## Pd$_{12}$Cu$_{6}$Sn in R$\bar{3}$
r2SCAN results
intraband plasma frequency: 3.76 eV
rms Fermi velocity ⟨v_F²⟩^(1/2): 3.70 ×10⁵ m/s
interconnect figure of merit ρλ: 16.2 ×10⁻¹⁶ Ω m²
minimum unscreened plasma frequency: 3.31 eV
largest principal plasma frequency: 4.52 eV
figure of merit ρλ along the optimal transport axis: 11.5 ×10⁻¹⁶ Ω m²

## Sr2Pd3AlSi4 in P-4m2
r2SCAN results
intraband plasma frequency: 4.84 eV
rms Fermi velocity ⟨v_F²⟩^(1/2): 7.01 ×10⁵ m/s
interconnect figure of merit ρλ: 15.1 ×10⁻¹⁶ Ω m²
minimum unscreened plasma frequency: 3.19 eV
largest principal plasma frequency: 5.48 eV
figure of merit ρλ along the optimal transport axis: 12.0 ×10⁻¹⁶ Ω m²

## LiPb$_{2}$PdO$_{6}$ in P2$_{1}$/c
r2SCAN results
intraband plasma frequency: 2.10 eV
rms Fermi velocity ⟨v_F²⟩^(1/2): 2.55 ×10⁵ m/s
interconnect figure of merit ρλ: 31.7 ×10⁻¹⁶ Ω m²
minimum unscreened plasma frequency: 1.63 eV
largest principal plasma frequency: 2.47 eV
figure of merit ρλ along the optimal transport axis: 23.9 ×10⁻¹⁶ Ω m²

## Nb$_{6}$MnRu$_{5}$ in Immm
r2SCAN results
intraband plasma frequency: 3.18 eV
rms Fermi velocity ⟨v_F²⟩^(1/2): 2.83 ×10⁵ m/s
interconnect figure of merit ρλ: 15.1 ×10⁻¹⁶ Ω m²
minimum unscreened plasma frequency: 2.39 eV
largest principal plasma frequency: 3.81 eV
figure of merit ρλ along the optimal transport axis: 10.7 ×10⁻¹⁶ Ω m²

## La3InAl2 in P-3m1
r2SCAN results
intraband plasma frequency: 2.97 eV
rms Fermi velocity ⟨v_F²⟩^(1/2): 5.74 ×10⁵ m/s
interconnect figure of merit ρλ: 37.4 ×10⁻¹⁶ Ω m²
minimum unscreened plasma frequency: 2.54 eV
largest principal plasma frequency: 3.16 eV
figure of merit ρλ along the optimal transport axis: 32.0 ×10⁻¹⁶ Ω m²

## Cs$_{2}$BaZn$_{3}$F$_{12}$ in R$\bar{3}$m
r2SCAN results
intraband plasma frequency: 1.07 eV
rms Fermi velocity ⟨v_F²⟩^(1/2): 1.76 ×10⁵ m/s
interconnect figure of merit ρλ: 78.6 ×10⁻¹⁶ Ω m²
minimum unscreened plasma frequency: 0.16 eV
largest principal plasma frequency: 1.31 eV
figure of merit ρλ along the optimal transport axis: 52.8 ×10⁻¹⁶ Ω m²

## Sr$_{2}$IrGe in Amm2
r2SCAN results
intraband plasma frequency: 3.48 eV
rms Fermi velocity ⟨v_F²⟩^(1/2): 5.28 ×10⁵ m/s
interconnect figure of merit ρλ: 22.7 ×10⁻¹⁶ Ω m²
minimum unscreened plasma frequency: 1.69 eV
largest principal plasma frequency: 5.51 eV
figure of merit ρλ along the optimal transport axis: 9.66 ×10⁻¹⁶ Ω m²

## CaYNi$_{2}$P$_{2}$ in P$\bar{3}$m1
r2SCAN results
intraband plasma frequency: 3.78 eV
rms Fermi velocity ⟨v_F²⟩^(1/2): 5.98 ×10⁵ m/s
interconnect figure of merit ρλ: 21.7 ×10⁻¹⁶ Ω m²
minimum unscreened plasma frequency: 0.56 eV
largest principal plasma frequency: 4.61 eV
figure of merit ρλ along the optimal transport axis: 14.6 ×10⁻¹⁶ Ω m²

## La$_{2}$PtCu$_{4}$Ge$_{3}$ in P$\bar{4}$m2
r2SCAN results
intraband plasma frequency: 4.07 eV
rms Fermi velocity ⟨v_F²⟩^(1/2): 5.33 ×10⁵ m/s
interconnect figure of merit ρλ: 17.6 ×10⁻¹⁶ Ω m²
minimum unscreened plasma frequency: 3.05 eV
largest principal plasma frequency: 4.49 eV
figure of merit ρλ along the optimal transport axis: 15.3 ×10⁻¹⁶ Ω m²

## ordered TiTa$_{0.5}$Nb$_{0.5}$ in F$\bar{4}$3m
r2SCAN results
intraband plasma frequency: 5.78 eV
rms Fermi velocity ⟨v_F²⟩^(1/2): 4.35 ×10⁵ m/s
interconnect figure of merit ρλ: 6.76 ×10⁻¹⁶ Ω m²
spin polarisation of the current: 21 %

## Ca3Hg2 in P4/mbm
r2SCAN results
intraband plasma frequency: 4.01 eV
rms Fermi velocity ⟨v_F²⟩^(1/2): 5.23 ×10⁵ m/s
interconnect figure of merit ρλ: 16.8 ×10⁻¹⁶ Ω m²
minimum unscreened plasma frequency: 3.80 eV
largest principal plasma frequency: 4.41 eV
figure of merit ρλ along the optimal transport axis: 14.7 ×10⁻¹⁶ Ω m²

## Sc$_{5}$MgPt$_{6}$ in Immm
r2SCAN results
intraband plasma frequency: 5.76 eV
rms Fermi velocity ⟨v_F²⟩^(1/2): 6.64 ×10⁵ m/s
interconnect figure of merit ρλ: 10.4 ×10⁻¹⁶ Ω m²
minimum unscreened plasma frequency: 5.34 eV
largest principal plasma frequency: 6.52 eV
figure of merit ρλ along the optimal transport axis: 8.62 ×10⁻¹⁶ Ω m²

## La$_{6}$FeTe$_{2}$ in P$\bar{6}$2m
r2SCAN+rVV10 results
intraband plasma frequency: 1.37 eV
rms Fermi velocity ⟨v_F²⟩^(1/2): 1.56 ×10⁵ m/s
interconnect figure of merit ρλ: 44.8 ×10⁻¹⁶ Ω m²
minimum unscreened plasma frequency: 1.12 eV
largest principal plasma frequency: 1.76 eV
figure of merit ρλ along the optimal transport axis: 29.6 ×10⁻¹⁶ Ω m²

## Lu3HgN in Pm-3m
r2SCAN results
intraband plasma frequency: 0.46 eV
rms Fermi velocity ⟨v_F²⟩^(1/2): 1.55 ×10⁵ m/s
interconnect figure of merit ρλ: 378 ×10⁻¹⁶ Ω m²

## Ti$_{4}$AlN$_{2}$ in Cmcm
r2SCAN results
intraband plasma frequency: 3.05 eV
rms Fermi velocity ⟨v_F²⟩^(1/2): 3.08 ×10⁵ m/s
interconnect figure of merit ρλ: 17.3 ×10⁻¹⁶ Ω m²
minimum unscreened plasma frequency: 1.81 eV
largest principal plasma frequency: 4.34 eV
figure of merit ρλ along the optimal transport axis: 8.80 ×10⁻¹⁶ Ω m²

## FeRh4Zn2Ge in P4/mmm
r2SCAN results
intraband plasma frequency: 4.21 eV
rms Fermi velocity ⟨v_F²⟩^(1/2): 7.27 ×10⁵ m/s
interconnect figure of merit ρλ: 21.8 ×10⁻¹⁶ Ω m²
minimum unscreened plasma frequency: 4.00 eV
largest principal plasma frequency: 4.31 eV
figure of merit ρλ along the optimal transport axis: 20.2 ×10⁻¹⁶ Ω m²

## Nb4Ni2C in Fd-3m
r2SCAN results
intraband plasma frequency: 1.56 eV
rms Fermi velocity ⟨v_F²⟩^(1/2): 1.11 ×10⁵ m/s
interconnect figure of merit ρλ: 26.6 ×10⁻¹⁶ Ω m²

## SrAg$_{3}$Zn$_{2}$ in Cmcm
r2SCAN results
intraband plasma frequency: 4.69 eV
rms Fermi velocity ⟨v_F²⟩^(1/2): 6.91 ×10⁵ m/s
interconnect figure of merit ρλ: 16.7 ×10⁻¹⁶ Ω m²
minimum unscreened plasma frequency: 3.44 eV
largest principal plasma frequency: 5.38 eV
figure of merit ρλ along the optimal transport axis: 13.0 ×10⁻¹⁶ Ω m²

## Zr2AuZn2 in C2/m
r2SCAN results
intraband plasma frequency: 3.11 eV
rms Fermi velocity ⟨v_F²⟩^(1/2): 3.00 ×10⁵ m/s
interconnect figure of merit ρλ: 16.3 ×10⁻¹⁶ Ω m²
minimum unscreened plasma frequency: 2.60 eV
largest principal plasma frequency: 3.61 eV
figure of merit ρλ along the optimal transport axis: 12.5 ×10⁻¹⁶ Ω m²

## Ti$_{2}$Cr$_{2}$C$_{3}$ in C2/m
r2SCAN results
intraband plasma frequency: 2.55 eV
rms Fermi velocity ⟨v_F²⟩^(1/2): 2.38 ×10⁵ m/s
interconnect figure of merit ρλ: 19.9 ×10⁻¹⁶ Ω m²
minimum unscreened plasma frequency: 2.14 eV
largest principal plasma frequency: 2.73 eV
figure of merit ρλ along the optimal transport axis: 17.3 ×10⁻¹⁶ Ω m²

## ScZrZn$_{17}$ in R3m
r2SCAN results
intraband plasma frequency: 3.87 eV
rms Fermi velocity ⟨v_F²⟩^(1/2): 6.42 ×10⁵ m/s
interconnect figure of merit ρλ: 22.1 ×10⁻¹⁶ Ω m²
minimum unscreened plasma frequency: 3.81 eV
largest principal plasma frequency: 4.00 eV
figure of merit ρλ along the optimal transport axis: 21.8 ×10⁻¹⁶ Ω m²

## Y$_{2}$Ti$_{2}$GeSi in P4mm
r2SCAN results
intraband plasma frequency: 2.35 eV
rms Fermi velocity ⟨v_F²⟩^(1/2): 3.87 ×10⁵ m/s
interconnect figure of merit ρλ: 34.8 ×10⁻¹⁶ Ω m²
minimum unscreened plasma frequency: 0.20 eV
largest principal plasma frequency: 2.88 eV
figure of merit ρλ along the optimal transport axis: 23.2 ×10⁻¹⁶ Ω m²

## Mg2Au6ZnAl in P-1
r2SCAN results
intraband plasma frequency: 6.49 eV
rms Fermi velocity ⟨v_F²⟩^(1/2): 10.2 ×10⁵ m/s
interconnect figure of merit ρλ: 12.5 ×10⁻¹⁶ Ω m²
minimum unscreened plasma frequency: 5.74 eV
largest principal plasma frequency: 7.05 eV
figure of merit ρλ along the optimal transport axis: 11.0 ×10⁻¹⁶ Ω m²

## W$_{2}$Co$_{5}$Rh in Amm2
r2SCAN results
intraband plasma frequency: 2.19 eV
rms Fermi velocity ⟨v_F²⟩^(1/2): 1.97 ×10⁵ m/s
interconnect figure of merit ρλ: 22.4 ×10⁻¹⁶ Ω m²
minimum unscreened plasma frequency: 2.01 eV
largest principal plasma frequency: 2.31 eV
figure of merit ρλ along the optimal transport axis: 19.5 ×10⁻¹⁶ Ω m²

## MnAl in Pnma
r2SCAN results
intraband plasma frequency: 4.70 eV
rms Fermi velocity ⟨v_F²⟩^(1/2): 5.26 ×10⁵ m/s
interconnect figure of merit ρλ: 14.0 ×10⁻¹⁶ Ω m²
minimum unscreened plasma frequency: 3.87 eV
largest principal plasma frequency: 5.72 eV
figure of merit ρλ along the optimal transport axis: 9.12 ×10⁻¹⁶ Ω m²

## SrMgAg$_{4}$Sn$_{2}$ in R$\bar{3}$m
r2SCAN results
intraband plasma frequency: 4.66 eV
rms Fermi velocity ⟨v_F²⟩^(1/2): 8.59 ×10⁵ m/s
interconnect figure of merit ρλ: 20.1 ×10⁻¹⁶ Ω m²
minimum unscreened plasma frequency: 3.27 eV
largest principal plasma frequency: 5.22 eV
figure of merit ρλ along the optimal transport axis: 16.9 ×10⁻¹⁶ Ω m²

## Sc$_{3}$ZnAl$_{3}$ in Imm2
r2SCAN results
intraband plasma frequency: 3.64 eV
rms Fermi velocity ⟨v_F²⟩^(1/2): 3.97 ×10⁵ m/s
interconnect figure of merit ρλ: 15.8 ×10⁻¹⁶ Ω m²
minimum unscreened plasma frequency: 2.70 eV
largest principal plasma frequency: 4.74 eV
figure of merit ρλ along the optimal transport axis: 10.2 ×10⁻¹⁶ Ω m²

## Sr$_{2}$Pt$_{4}$InAl$_{3}$ in P$\bar{4}$m2
r2SCAN results
intraband plasma frequency: 4.96 eV
rms Fermi velocity ⟨v_F²⟩^(1/2): 6.57 ×10⁵ m/s
interconnect figure of merit ρλ: 13.7 ×10⁻¹⁶ Ω m²
minimum unscreened plasma frequency: 3.57 eV
largest principal plasma frequency: 5.52 eV
figure of merit ρλ along the optimal transport axis: 10.8 ×10⁻¹⁶ Ω m²

## Pt$_{2}$MnIn in I4/mmm
r2SCAN results
intraband plasma frequency: 6.04 eV
rms Fermi velocity ⟨v_F²⟩^(1/2): 8.70 ×10⁵ m/s
interconnect figure of merit ρλ: 12.8 ×10⁻¹⁶ Ω m²
minimum unscreened plasma frequency: 4.81 eV
largest principal plasma frequency: 7.94 eV
figure of merit ρλ along the optimal transport axis: 6.98 ×10⁻¹⁶ Ω m²

## Zr$_{2}$Pd in I4/mcm
r2SCAN results
intraband plasma frequency: 2.71 eV
rms Fermi velocity ⟨v_F²⟩^(1/2): 2.31 ×10⁵ m/s
interconnect figure of merit ρλ: 17.0 ×10⁻¹⁶ Ω m²
minimum unscreened plasma frequency: 2.60 eV
largest principal plasma frequency: 2.91 eV
figure of merit ρλ along the optimal transport axis: 14.8 ×10⁻¹⁶ Ω m²

## SrCaTiNbO$_{6}$ in F$\bar{4}$3m
r2SCAN+U results
intraband plasma frequency: 3.56 eV
rms Fermi velocity ⟨v_F²⟩^(1/2): 5.24 ×10⁵ m/s
interconnect figure of merit ρλ: 20.3 ×10⁻¹⁶ Ω m²
spin polarisation of the current: 16 %

## La$_{10}$Sn$_{3}$Te$_{3}$ in P$\bar{6}$2m
r2SCAN results
intraband plasma frequency: 2.04 eV
rms Fermi velocity ⟨v_F²⟩^(1/2): 3.02 ×10⁵ m/s
interconnect figure of merit ρλ: 41.4 ×10⁻¹⁶ Ω m²
minimum unscreened plasma frequency: 1.63 eV
largest principal plasma frequency: 2.68 eV
figure of merit ρλ along the optimal transport axis: 28.6 ×10⁻¹⁶ Ω m²